With TASK, we obtain for an S vacancy near the interface of amorphous Al2O3 on monolayer MoS2 (1.5 Å into the monolayer MoS2 from interface 1) (remark: one site in one model; a broken-symmetry spin state; the same calculation in HSE06 missed its lab check) an energy separation from the monolayer MoS2 VBM up to the (0/-1) transition level of 1.44 eV.
With HSE06+D3(BJ), we obtain for S on O's site near the interface of amorphous HfO2 on monolayer MoS2 (5.5 Å into the amorphous HfO2 from interface 2, at a site bonded to 3 Hf) (remark: one site in one model; not converged with the cell's size; its depth differs with its charge; this method missed its lab check) an energy separation from the monolayer MoS2 VBM up to the (+4/+2) transition level of 1.34 eV, a (+4/+2) transition level below the conduction band minimum of monolayer MoS2 of 0.78 eV, a Fermi level above the amorphous HfO2 VBM at which charge states +4 and +2 have equal formation energy of 2.21 eV, a trap level (+4/+2) below EC of a-HfO2 of 3.35 eV, an energy separation from the monolayer MoS2 VBM up to the (+2/0) transition level of 1.78 eV and a (+2/0) transition level below the conduction band minimum of monolayer MoS2 of 0.34 eV.
Calculations on an extra hydrogen atom in an interstitial position near the boundary between SiO2 (amorphous) and MoS2 (monolayer) (0.4 Å from interface 2 on the monolayer MoS2 side, q = +1: bonded to 1 O, q = -1: bonded to 1 S) with TASK (remark: one site in one model; a metastable level in HSE06; the same calculation in HSE06 missed its lab check) yield an energy separation from the monolayer MoS2 VBM up to the (0/-1) transition level of 1.75 eV.